Calculated properties

HSE06 ΔSCF predicts that a Ge atom (bonded to 3 Si at 2.34 to 2.38 Å and 1 Ge at 2.42 Å; 2.4 Å from the defect's centre; 4.8 Å into the Si0.75Ge0.25 from the interface) at a Si vacancy (charge -1; spin moment 1 μB; 3.4 Å into the Si0.75Ge0.25 from the interface) in a stack of film of SiO2 on (001) Si0.75Ge0.25 fully strained to Si (remark: atoms' shifts narrowly missed their lab check; one small model of the interface; the alloy is an ordered stand-in; the mean of any spin-split line; atoms move off their sites; a bond of the stack has broken; the defect has rebonded away from its first site) has a ΔBE (Ge 2p, same atom, with defect minus without) of -0.45 eV.
r2SCAN predicts that Zn hopping between interstitial positions in ZrSi2 (zirconium disilicide) (Cmcm) (with b the longest axis and c the shortest) (remark: not checked against measurements) has a migration barrier within the (010) plane of 1.53 eV, an Em (3D), upper bound of 4.30 eV and a highest saddle-point energy along the Zn diffusion path relative to bulk Zn of 3.57 eV.
r2SCAN+rVV10//rev-vdW-DF2 predicts that the reaction TiI2* + H* → TiI* + HI* on Si/Ti-terminated Ti5Si3(0001) (remark: this method puts whole depositions too far uphill; run without spin, with rev-vdW-DF2's change with spin added; the program warned about an electronic state) has a reaction energy with each species adsorbed separately of 3.12 eV.
LAK ΔSCF on r2SCAN geometries predicts that a C atom (bonded to 5 Ti at 2.00 to 2.11 Å; 2.0 Å from the defect's centre; 2.2 Å into the electrode from the electrode's other outer plane) at a Ti vacancy (4.1 Å into the electrode from the electrode's outer plane) in a stack of Ti3AlC(001)/monoclinic HfO2(001)/Ti3AlC(001) (remark: atoms' shifts narrowly missed their lab check; one small model of the interface; the stack's own moments are left out) has a ΔBE (C 1s, same atom, with defect minus without) of -0.45 eV.
binary-encounter-Bethe (BEB) theory on G0W0 levels//ωB97X-D3(BJ) gives gaseous SnF4(CO) (name: carbonyltetrafluorotin) (remark: this method missed its lab check) a maximum total electron-impact ionization cross section of 10.2 Å².
RPBE-D3//r2SCAN+rVV10 gives BF3 on Si(111) terminated by one Cl atom per surface Si atom (molecularly adsorbed at 0.87 per nm²) (remark: not checked against measurements) an E_slab+ads − E_slab − E_ads,free of -0.12 eV.
rev-vdW-DF2//r2SCAN+rVV10 gives the etch step CHF3(g) → CHF2 (on 1 O and 2 Sr) + F (on 4 Sr and 1 Ti), with the surface's Ti-O, Sr-O and Sr-O parted (CHF3 breaking its C-F bond) on bare (001) face of tetragonal-phase SrTiO3, terminated by a SrO plane (1.21 nm² surface cell) (remark: not checked against measurements) an energy of reaction, separated reactants to product of -3.04 eV.
PBEsol predicts that the band of the antisymmetric C-H stretch of CH3 bonded to Al (2 modes per cell) at the reacting site before the step O-AlMe(OiPr)* + H2O → O-Al(OH)(OiPr)* + CH4 (earlier: AlMe2(OiPr) monomer binds at O-H and loses Me as CH4) on OH-terminated amorphous InGaZnO4 (6.9 OH nm⁻²) (cell area 1.2 nm²) (remark: one small patch, and a learned potential made the glass) has an average bond length for the stretching mode of 1.104 angstrom.
r2SCAN gives Mg segregant at the O-terminated Ir(111)/SiO2(0001) coincidence interface (SiO2 as α-quartz) (areal solute density 1/0.83 nm⁻², commensurate 13:4 surface cells, θ = 13.9°, ε(SiO2) = -0.4%, -0.4%) (remark: not checked against measurements; an idealized interface, with no sites tried inside the SiO2; the partner has distorted; a lower, rearranged form isn't counted) a solute binding energy at the most stable site relative to a substitutional site in bulk Ir, negative if bound of -3.03 eV.
LAK on r2SCAN geometries gives a Ga atom (bonded to 4 O; 2.67 Å from the defect) at an O vacancy holding one H (charge -1; as H on metal; the missing O was bonded to 1 In and 2 Ga; nearest metals Ga at 1.6 Å, Ga at 2.0 Å, In at 2.2 Å, Ga at 3.3 Å and Ga at 3.3 Å) in amorphous ternary oxide containing indium and gallium in a mole ratio of 1 to 5 (remark: such values missed their lab check; a learned potential made the glass; metals trap two of the electrons, and in HSE06 such forms are almost never as stable as charge +1) a ⁷¹Ga C_Q of -13.3 MHz.
PBEsol predicts that the band of the torsion of OH bonded to Hf (the higher in wavenumber of 2 such; one mode per cell) at the reacting site before the step O-Hf(C5H5)(OH)2* + H2O → O-Hf(OH)3* + CpH (earlier: HfCp(NMe2)3 binds at O-H and loses NMe2 as HNMe2, then H2O replaces the grafted group's NMe2 with OH, releasing HNMe2 (twice)) on hydroxylated (101) face of α-cristobalite SiO2 with 4.9 OH nm⁻² present as single silanols (cell area 1.6 nm²) (remark: not checked against measurements; less sure, as it couples to atoms that were held; rough, from few k-points) has an in-plane infrared intensity Ix + Iy per cell of 53 km/mol.
PBEsol predicts that tetragonal Hf0.5Zr0.5O2 (P42/nmc) (epitaxially strained to the (011) plane of the polar phase at -2% biaxial strain, in its own lowest-energy orientation, single Hf16Zr16O64 SQS) (remark: the same calculation in r2SCAN+rVV10 missed its lab check) has an energy above the polar Pca2_1 film of 35.5 meV per formula unit.
transition-state theory on r2SCAN+rVV10 gives one adsorbed magnesium atom at a step with a triangular microfacet (B type) on the (111) surface of aluminum (remark: this method missed its lab check on barriers; only a scale, as the barrier is under 3 kT) an adatom jump rate per path on the terrace at 25 °C of 2.2e+11 s⁻¹, an adatom jump rate per path on the terrace at 100 °C of 3.6e+11 s⁻¹, an adatom jump rate per path on the terrace at 250 °C of 6.4e+11 s⁻¹ and an adatom jump rate per path on the terrace at 400 °C of 8.8e+11 s⁻¹.
r2SCAN gives Y on the Al site next to Sc on the Al site in wurtzite aluminium nitride (P63mc) (most favourable atomic arrangement for each defect charge) (remark: not checked against measurements) a P_min (q = -1, EF at VBM), lowest principal value of the elastic dipole tensor Pij (P > 0 for expansion) of 20.5 eV, an elastic dipole P_mid (intermediate eigenvalue, positive for outward expansion of the crystal), charge -1, EF = VBM of 32.9 eV and a largest principal value of the elastic dipole tensor in charge state -1 with the Fermi level at the VBM (positive for lattice expansion) of 35.7 eV.
r2SCAN gives a Zn atom (bonded to 4 O at 1.93 to 2.16 Å) (the higher in coupling of 2 such) in a-In–Ga–Zn–O with cation ratio In:Ga:Zn = 2:1:3 (pristine structure from quench run 6) (remark: such values missed their lab check; a learned potential made the glass) a ⁶⁷Zn C_Q of 22.0 MHz and an asymmetry parameter of the nuclear quadrupole interaction of 0.86.
r2SCAN gives a Zn atom (bonded to 4 O at 1.89 to 1.99 Å) in a-In–Ga–Zn–O with cation ratio In:Ga:Zn = 10:1:1 (pristine structure from quench run 7) (remark: such values missed their lab check; a learned potential made the glass) a ⁶⁷Zn C_Q of 30.3 MHz and an asymmetry parameter of the nuclear quadrupole interaction of 0.60.